DFT results

LAK with a full core hole on r2SCAN geometries run on amorphous In-Ga-Zn oxide (In:Ga:Zn = 2:1:3), O atom (of a hydroxyl; neighbours Zn at 2.01 Å (which has 4 O), Zn at 2.02 Å (4 O), Zn at 2.04 Å (4 O); H at 0.979 Å; 0.98 Å from the defect) at interstitial H (charge +1; as a hydroxyl; nearest metals Zn at 2.5 Å, Zn at 2.5 Å, In at 2.7 Å, Zn at 2.7 Å and In at 3.0 Å), 1 eV broadening, energy scale calibrated to ZnO's measured peak (remark: not checked against measurements; a learned potential made the glass) finished: O K-edge absorption intensity at the top of peak 1 of 2 (as a cross section) = 1.51 Mb, peak absorption cross section at the oxygen K edge (2nd peak out of 2) = 1.49 Mb
r2SCAN with half a core hole run on a-InGaZnO4 cooled at a rate of 3 × 10¹² K/s, O atom (neighbours Ga at 1.88 Å (which has 4 O), Ga at 2.00 Å (5 O), In at 2.18 Å (5 O), In at 2.28 Å (5 O); 2.24 Å from the defect) at an O vacancy (charge 0; the missing O was bonded to 3 In; nearest metals In at 1.7 Å, In at 2.1 Å, In at 2.4 Å, Ga at 2.9 Å and Ga at 3.5 Å), 1 eV smearing, energy calibration from the experimental ZnO peak position (remark: not checked against measurements; a learned potential made the glass) finished: O K-edge absorption intensity at the top of peak 1 of 2 (as a cross section) = 0.97 Mb, peak absorption cross section at the oxygen K edge (2nd peak out of 2) = 1.06 Mb